{"compound": "monoclinic NaSbS2", "method": "r2SCAN+rVV10", "me* [m_e]": 0.38}
{"compound": "Zn3In2Te6", "space_group": "R3", "method": "r2SCAN", "me* [m_e]": 0.17}
{"compound": "Bi2SiO5", "space_group": "Cmcm", "method": "r2SCAN", "me* [m_e]": 0.57}
{"compound": "AgMgInI6", "space_group": "R3", "method": "r2SCAN", "me* [m_e]": 1.97}
{"compound": "RbKO2", "space_group": "P-62m", "method": "r2SCAN", "me* [m_e]": 0.76}
{"compound": "BaPbO2", "space_group": "C2/c", "method": "r2SCAN", "me* [m_e]": 0.65}
{"compound": "Sn2SeI2", "space_group": "R-3m", "method": "r2SCAN", "me* [m_e]": 0.30}
{"compound": "Sr2BiNbO6", "space_group": "Pc", "method": "r2SCAN", "me* [m_e]": 1.07}
{"compound": "K2CoInH6", "space_group": "Fm-3m", "method": "r2SCAN", "me* [m_e]": 0.43}
{"compound": "Pb2MgTeO6", "space_group": "Fm-3m", "method": "r2SCAN", "me* [m_e]": 0.50}
{"compound": "ordered Ag2Se0.5S0.5", "space_group": "Amm2", "method": "r2SCAN", "me* [m_e]": 0.40}
{"compound": "Hg2NI", "space_group": "Fd-3m", "method": "r2SCAN+rVV10", "me* [m_e]": 0.22}
{"compound": "Rb3YP2", "space_group": "Ibam", "method": "r2SCAN", "me* [m_e]": 0.43}
{"compound": "1T-ZrS2", "space_group": "P-3m1", "method": "r2SCAN+rVV10", "me* [m_e]": 0.73}
{"compound": "LiCrSn2Se6", "space_group": "P-31m", "method": "r2SCAN+rVV10", "me* [m_e]": 0.77}
{"compound": "Cu3AuI4", "space_group": "P-43m", "method": "r2SCAN+D4", "me* [m_e]": 0.17}